| compound | theory | remark | result |
|---|---|---|---|
| amorphous Si62B22C10N6 (2.080 g/cm3) | r2SCAN+rVV10 | a learned potential made the glass | pressure -4.3 GPa |
| amorphous (HfO2)0.634(SiO2)0.273(Nb2O5)0.093 | r2SCAN+rVV10 | a learned potential made the glass | electronic dielectric constant 3.73; static dielectric constant 14.5 |
| amorphous Ge36Te42Se22 (at.%) | r2SCAN+rVV10 | a learned potential made the glass | mean Born charge (Ge) 2.23 e; mean Born charge (Se) -1.84 e; mean Born charge (Te) -0.95 e |
| amorphous Ga8Si13Te28.4Se50.6 (at.%) | HSE06 | a learned potential made the glass | calculated gap without tail states 1.694 eV |